## Mg3CdSnSiO8 (R3m)
DFT-PBE results
theoretical direct gap Eg,dir: 1.960 eV

## AlBN2 (P3m1, #156)
rev-vdW-DF2 results
electron effective mass m*: 0.56 m_e

## barium hafnium zirconium oxide Ba2HfZrO6 (Fm-3m, #225), under 3 GPa
HSE06@PBE results
theoretical direct gap Eg,dir: 5.215 eV

## ordered Sc0.25Al0.75N (P3m1, #156)
DFT (LDA) results
relative permittivity εr (electronic contribution, averaged over directions): 5.306
zero-frequency electronic refractive index (directional average): 2.303
double refraction (ne − no): -0.009

## tungsten molybdenum nitride WMo2N3 (P-3m1, #164), -1.6% (0001) biaxial strain
LAK results
theoretical E_gap: 0.00 eV

## ordered GeS0.5Se0.5 (R-3m, #166)
DFT-PBEsol results
Voigt–Reuss–Hill shear modulus: 51.34 GPa
polycrystalline Young's modulus (Hill): 123.5 GPa
second-order elastic constant C11: 133.8 GPa
second-order elastic constant C12: 28.52 GPa
second-order elastic constant C13: 46.19 GPa
second-order elastic constant C33: 113.2 GPa

## indium gold antimonide InAuSb2 (R3m, #160)
DFT-PBE results
atomic volume: 33.0 Å3/atom

## MoVP2Br2 (P-6m2)
r2SCAN+rVV10 results
mass density: 4.746 g/cm3
average nearest-neighbor distance: 2.484 Å
a: 3.485 Å
lattice parameter c: 12.26 Å
⟨dNN⟩ (Br site, 3-fold coordination): 2.690 Å

## ordered Hf0.25Ti0.75O2 (C222, #21), ε_[100] = +1.5%, uniaxial
DFT-PBEsol results
atomic volume: 12.0 Å3/atom

## strontium titanium lead oxide Sr2TiPbO6 (Amm2, #38)
DFT-HSE06 results
theoretical direct gap Eg,dir: 3.030 eV

## Fe3GeOS4 (P-6m2, #187), with the lattice vectors of V3GeS4O
SCAN results
mean density of states in a window of roughly ±0.2 eV centred on EF: 0.512 states/eV per atom
electron spin polarization in an energy window around EF: -87.89 %
largest local magnetic moment (spin contribution): 3.549 Bohr magnetons

## Ru3Co2Al5 intermetallic (C2/m, #12)
DFT-PBE results
atomic volume: 12.8 Å3/atom